At the r2SCAN+U level, V5W(PO4)6 in P1, No. 1 shows an average Bader volume of V of 9.5 Å³, an average Bader volume of W of 9.8 Å³, an average Bader volume of P of 2.8 Å³ and an average Bader volume of O of 15.2 Å³.
According to r2SCAN meta-GGA, YCo2AsN in Cmcm, No. 63 has an average Bader volume of Y of 13.4 Å³, an average Bader volume of Co of 11.6 Å³, an average Bader volume of As of 17.7 Å³ and an average Bader volume of N of 12.3 Å³.
According to r2SCAN+rVV10, Cs6InP3 in P21/m, No. 11 has an average Bader volume of Cs of 36.5 Å³, an average Bader volume of In of 25.7 Å³ and an average Bader volume of P of 41.6 Å³.
According to r2SCAN meta-GGA, Dy2O2S in P-3m1 has an average Bader volume of Dy of 14.0 Å³, an average Bader volume of O of 13.8 Å³ and an average Bader volume of S of 26.1 Å³.
According to r2SCAN meta-GGA, Cs2TeOF4 in Cmcm has an average Bader volume of Cs of 35.2 Å³, an average Bader volume of Te of 19.1 Å³, an average Bader volume of O of 18.6 Å³ and an average Bader volume of F of 16.8 Å³.
At the r2SCAN meta-GGA level, Y3RhIr2In2Ge in Amm2, No. 38 shows an average Bader volume of Y of 14.8 Å³, an average Bader volume of Rh of 21.6 Å³, an average Bader volume of Ir of 27.8 Å³, an average Bader volume of In of 21.6 Å³ and an average Bader volume of Ge of 18.4 Å³.
At the r2SCAN+rVV10 level, Na2Li3TlI6 in C2/m shows an average Bader volume of Na of 10.4 Å³, an average Bader volume of Li of 4.4 Å³, an average Bader volume of Tl of 30.8 Å³ and an average Bader volume of I of 51.9 Å³.
According to r2SCAN+U, CsCu3Zn2V2O10Cl in C2, No. 5 has an average Bader volume of Cs of 41.3 Å³, an average Bader volume of Cu of 10.7 Å³, an average Bader volume of Zn of 10.2 Å³, an average Bader volume of V of 7.4 Å³, an average Bader volume of O of 15.3 Å³ and an average Bader volume of Cl of 35.3 Å³.
At the r2SCAN+rVV10 level, Ag4SiTe5 in I4, No. 79 shows an average Bader volume of Ag of 20.0 Å³, an average Bader volume of Si of 15.3 Å³ and an average Bader volume of Te of 29.9 Å³.
At the r2SCAN meta-GGA level, MnNi4Zn5 in P4/mmm, No. 123 shows an average Bader volume of Mn of 13.2 Å³, an average Bader volume of Ni of 12.1 Å³ and an average Bader volume of Zn of 11.9 Å³.
According to r2SCAN+rVV10, Na2HgSiS4 in I-4 has an average Bader volume of Na of 10.4 Å³, an average Bader volume of Hg of 24.9 Å³, an average Bader volume of Si of 5.8 Å³ and an average Bader volume of S of 34.7 Å³.
At the r2SCAN+rVV10 level, TlLaMgTe3 in Cmcm shows an average Bader volume of Tl of 33.1 Å³, an average Bader volume of La of 23.5 Å³, an average Bader volume of Mg of 7.2 Å³ and an average Bader volume of Te of 49.2 Å³.
According to r2SCAN+rVV10, Ga2PbAt6 in R3, No. 146 has an average Bader volume of Ga of 19.0 Å³, an average Bader volume of Pb of 29.1 Å³ and an average Bader volume of At of 52.9 Å³.
According to r2SCAN meta-GGA, MnRhIr6 in P4/mmm, No. 123 has an average Bader volume of Mn of 9.0 Å³, an average Bader volume of Rh of 12.6 Å³ and an average Bader volume of Ir of 15.1 Å³.
According to r2SCAN meta-GGA, ordered BaGe2.5Si1.5O9 in P-6, No. 174 has an average Bader volume of Ba of 26.1 Å³, an average Bader volume of Ge of 7.0 Å³, an average Bader volume of Si of 2.8 Å³ and an average Bader volume of O of 15.4 Å³.
At the r2SCAN+U level, Na2PuBr5 in Cmcm, No. 63 shows an average Bader volume of Na of 10.2 Å³, an average Bader volume of Pu of 22.1 Å³ and an average Bader volume of Br of 43.8 Å³.